DFT results

formula, space group, system, theory, result
MnCrVTi, P4mm, -, r²SCAN, density of states within about 0.4 eV of the Fermi level 1.105 states/eV per atom
W6PCl17, Imm2, "neutral tungsten vacancy defect (VW) (8-fold site), calculated in a cell of 24 atoms", r²SCAN, calculated widest gap near the Fermi level 0.288 eV; calculated gap between filled and empty levels 0.288 eV
CoRh4, C2/m, "(100) surface, film thickness 11.4 Å", EV93, work function 4.2 eV
Pd3In, Pmmn, "(100) surface, 9.2 Å film", r²SCAN, surface energy 1.3 J/m²